Calculated properties

PET-MAD-S 1.6 (machine-learned potential) gives Ga4PAs2Sb in Pm a Debye temperature Θ<sub>D</sub> from the average sound velocity of 317.4 K.